Calculated properties

When O6RuTl6 in R-3, No. 148 is calculated with r²SCAN, the occupation n_2p per O atom is 4.8 and the occupied O 2p band centre relative to EF is -3.16 eV. We ran r²SCAN on BaMg3In3 in Pmmn and found that its imaginary dielectric function ε2 (interband only) at 3 eV is 11 and its imaginary dielectric function ε2 (interband only) at 5 eV is 3.0.